{"formula": "4H-SiC", "sg": "#186", "case": "lead on the carbon site, 4H, C(h) site, neutral defect, directionally averaged", "xc": "PBEsol (partly with r²SCAN force constants) + T-matrix and Boltzmann transport", "remark": "the same calculation in r2SCAN missed its lab check; rough, as it's largely extrapolated to long waves; from a small supercell, whose images affect the defect strongly", "lattice thermal conductivity κL (300 K, 1e21 defects/cm³) [W/mK]": 29.5}